compound, case, method, remark, ⁷¹Ga quadrupolar coupling constant C_Q [MHz]
low-density a-InGaZnO4 model with ρ = 5.53 g·cm⁻³, "Ga atom (bonded to 4 O; 3.89 Å from the defect) at an O vacancy holding one H (charge -1; as H on metal; the missing O was bonded to 1 In and 2 Ga; nearest metals Ga at 1.6 Å, In at 2.3 Å, Ga at 2.6 Å, Zn at 3.5 Å and Ga at 3.5 Å)", LAK on r²SCAN geometries, "such values missed their lab check; a learned potential made the glass; metals trap two of the electrons, and in HSE06 such forms are almost never as stable as charge +1; includes a lasting rearrangement of the glass", -14.9